First-principles data

The complex formed by C substituting for O and S substituting for O in alpha-quartz SiO2 (No. 154) (charge +1, C1 symmetry, local vibrational mode: the only one, in a phonon gap) was studied in r2SCAN (remark: its lab check passed, but had no case like this), where its harmonic wavenumber equals 965 cm-1 and its harmonic wavenumber (¹³C in place of ¹²C at the defect's C) equals 935 cm-1.